Within rev-vdW-DF2, Ti(CH3)Cl2 adsorbed on Si-terminated C54-TiSi2(111) (remark: a pose that displaces a surface atom is lower) is found to have a minimum adsorbate–surface Ti–Si distance of 2.63 Å, a d_min(Ti_ads-Ti_surf) of 2.84 Å, a minimum adsorbate–surface C–Si distance of 2.01 Å, a minimum adsorbate–surface Cl–Ti distance of 2.70 Å, a Ti-C bond length of the adsorbed species of 2.54 Å and a Ti-H bond length of the adsorbed species of 2.15 Å.
Within rev-vdW-DF2, Ti(cyclo[CCHCHCHCHCH])(C6H6) adsorbed on Si-terminated TiSi(210) (axes b < c < a) is found to have a minimum adsorbate–surface Ti–Si distance of 2.50 Å, a d_min(Ti_ads-Ti_surf) of 3.09 Å, a minimum adsorbate–surface C–Ti distance of 2.29 Å, a minimum adsorbate–surface C–Si distance of 2.01 Å, a longest Ti-C bond length in the adsorbate of 2.36 Å and a longest C-C bond length in the adsorbate of 1.46 Å.
Within rev-vdW-DF2, TiI4 adsorbed on Si/Ti-terminated Ti5Si3(0001) (remark: the program warned about an electronic state; some starts fell apart, so it may be short-lived) is found to have a minimum adsorbate–surface Ti–Si distance of 2.41 Å, a d_min(Ti_ads-Ti_surf) of 3.21 Å, a minimum adsorbate–surface I–Ti distance of 2.78 Å and a longest Ti-I bond length in the adsorbate of 3.04 Å.